{"compound": "Al(N(CH3)2)2 adsorbed on Al/Co-terminated CoAl(110)", "method": "rev-vdW-DF2", "nearest surface Co distance from adsorbate Al [Å]": 2.40, "minimum Al(ads)-Al(surf) bond distance [Å]": 2.61, "nearest surface Al distance from adsorbate N [Å]": 2.25, "d_Al–N of the adsorbed species [Å]": 1.90, "d_C–N of the adsorbed species [Å]": 1.47}